Computed values

Task: estimate the r2SCAN+rVV10 result for AgMg2GeSe4 (I-42m).
Answer: nearest neighbours (Ge–Se) 2.53 Å, nearest neighbours (Mg–Se) 2.57 Å and nearest neighbours (Ag–Se) 2.64 Å